Computed values

The (001) surface of orthorhombic Ca2SbF [Cmce] (terminated by half a plane of Ca, with F beneath) was studied in r2SCAN+rVV10, where its E_surf equals 0.97 J/m2.
Within hybrid DFT (HSE06), Li incorporated on the Al sublattice (Li_Al) in alpha-Al2O3 [R-3c] is found to have a charge-state transition level (-1/0) referenced to the VBM of 1.19 eV, a charge-state transition level (-1/0) under the CBM of 6.91 eV, a charge-state transition level (-2/-1) referenced to the VBM of 1.46 eV and a charge-state transition level (-2/-1) under the CBM of 6.64 eV.
A tin–oxygen divacancy (V_Sn–V_O) in rutile SnO2 was studied in hybrid DFT (HSE06) (remark: v_O–v_Sn(+2) can rearrange into a lower defect; the host may rearrange around v_O–v_Sn(+2); a lower state of v_O–v_Sn(+2) may be missing; v_O–v_Sn can rearrange into a lower defect; shallow levels aren't counted), where its highest stable charge state q_max equals 2 e.
Within hybrid DFT (HSE06), the (100) surface of cubic Al4SbAs3 [P-43m] (terminated by half a plane of Al, with 2 As beneath, from the bulk band edges) is found to have an EA of 4.49 eV.
A neutral Zr vacancy (V_Zr) in hexagonal Zr5Ga3 [P6_3/mcm] (site 4d at 1/3 2/3 0, Zr-rich) was studied in DFT (r2SCAN), where its unrelaxed defect formation energy equals 3.26 eV and its net magnetic moment change Δμ equals -1.6 μB.
The (001) surface of tetragonal CeCo2Ge2 [I4/mmm] (terminated by half a plane of Ce, with Ge beneath) was studied in DFT (r2SCAN), where its Δz of surface Ce (positive away from the slab center) equals -0.37 angstrom.
The (010) surface of GdAlO3 perovskite [Pnma] (terminated by half a plane of GdO, with O beneath) was studied in DFT (r2SCAN), where its energy of occupied surface states above the valence band maximum equals 0.41 eV, its bulk CBM minus lowest unoccupied surface-state energy equals 1.21 eV and its mean of the two principal surface stresses (tension positive) equals 0.0 N/m.
The Zn–S complex (Zn_Al–S_N) in 2H-AlN was studied in hybrid DFT (HSE06) (remark: shallow levels aren't counted), where its highest stable charge state q_max equals 1 e and its lower limit of the stable charge-state range equals 0 e.
Within DFT (r2SCAN), the (100) surface of orthorhombic Sc8Ru2Ga [Imm2] (Sc8Ru2Ga-terminated, with Sc8Ru2Ga beneath) is found to have an E_vac − EF of 3.46 eV.
Within DFT (r2SCAN), the (010) surface of orthorhombic Be2PN3 [Cmc2_1] (Be2PN3-terminated, with Be2PN3 beneath, from the bulk band edges) is found to have an EA of 1.28 eV.
An interstitial H atom (H_i) in cubic Ga4As3P [P-43m] was studied in r2SCAN with HSE06 band edges, where its zero-phonon line for electron capture in charge state 0 equals 0.93 eV and its reorganization energy for electron capture by the q = 0 defect equals 1.15 eV.
Within r2SCAN+rVV10 with HSE06 band edges, In on Bi's site in BiInS3 [Pnma] (remark: further charges may be stable) is found to have a zero-phonon line for electron capture in charge state +2 of 1.98 eV, a reorganization energy for electron capture by the q = +2 defect of 2.11 eV, a ⟨ħω⟩ (e⁻ capture, initial q = +2) of 13 meV, a lower limit on the Huang–Rhys factor for electron capture by a center of charge +2 of 158.4 and a classical barrier for nonradiative electron capture in the +2 charge state of 0.00 eV.
The (10-14) surface of rhombohedral Y2(SO4)3 [R-3c] (YO2-terminated, with O beneath, from the bulk band edges) was studied in DFT (r2SCAN), where its EA equals 1.07 eV.
Within hybrid DFT (HSE06), the (10-11) surface of hexagonal CsNiI3 [P6_3/mmc] (terminated by half a plane of I, with Ni beneath, from the bulk band edges) is found to have an ionization potential of 6.88 eV.
Within hybrid DFT (HSE06), Ge incorporated on the As sublattice (Ge_As) in rhombohedral KAsF6 [R-3m] (remark: further charges may be stable) is found to have a charge-state transition level (-1/0) referenced to the VBM of 2.02 eV and a charge-state transition level (-1/0) under the CBM of 5.94 eV.
Antisite Mg on the Ga sublattice (Mg_Ga) in monoclinic Ba2MgGa2P4 [C2/m] (in the growth that favours it most) was studied in r2SCAN with HSE06 band edges, where its ΔHf (EF = E_VBM + Eg/2) equals -0.05 eV.
W incorporated on the Sb sublattice (W_Sb) in double perovskite Ba2InSbO6 was studied in hybrid DFT (HSE06), where its charge-state transition level (0/+1) referenced to the VBM equals 2.62 eV and its charge-state transition level (0/+1) under the CBM equals 0.00 eV.
rhombohedral CdBr2 [R-3m] was studied in r2SCAN+rVV10, where its layer strain upon isolation from the bulk equals 0.0 %, its layer-to-layer distance in the crystal equals 6.29 angstrom and its min. interlayer contact length equals 3.91 angstrom.
Within DFT (r2SCAN), the (01-12) surface of rhombohedral Al2S3 [R-3c] (S-terminated, with Al beneath) is found to have a calculated Eg,surf of 2.88 eV.
Within r2SCAN with HSE06 band edges, a Hf interstitial (Hf_i) in monoclinic Hf3O3N2 [Cm] is found to have a charge-state transition level (0/+1) referenced to the VBM of 3.29 eV, a charge-state transition level (0/+1) under the CBM of 1.25 eV, a charge-state transition level (-1/0) referenced to the VBM of 3.89 eV, a charge-state transition level (-1/0) under the CBM of 0.65 eV, a charge-state transition level (-2/-1) referenced to the VBM of 3.99 eV and a charge-state transition level (-2/-1) under the CBM of 0.56 eV.
Within DFT (r2SCAN), the F–Mg complex (F_i–Mg_Hf) in m-HfO2 (remark: Mg_Hf–F_i(-1) can rearrange into a lower defect; Mg_Hf–F_i can rearrange into a lower defect) is found to have a charge-state transition level (-3/-1) referenced to the VBM of 1.31 eV.
The (20-3) surface of monoclinic SnC2O4 [C2/c] (O-terminated, with C beneath) was studied in r2SCAN+rVV10, where its calculated Eg,surf equals 0.00 eV.
The (001) surface of tetragonal La2NiGa10 [I4/mmm] (terminated by half a plane of La, with Ga beneath) was studied in DFT (r2SCAN), where its E_vac − EF equals 3.14 eV.
Within DFT (r2SCAN), the (021) surface of orthorhombic TmNiGa2 [Cmcm] (Tm-terminated, with Ga beneath) is found to have an E_vac − EF of 3.71 eV.